Computed values

cyclic C(C(CH2)2)CH(O)CHC(CH2)CHCH adsorbed on Ru(0001); optB88-vdW//rev-vdW-DF2 (remark: the same calculation in rev-vdW-DF2 missed its lab check); formation energy relative to CH4(g), H2O(g) and H2(g) 7.21 eV